DFT results

crystal  space group  case  method  theoretical Eg [eV]
AlNbNiRu  I-4m2  at 2 GPa  MVS  0.00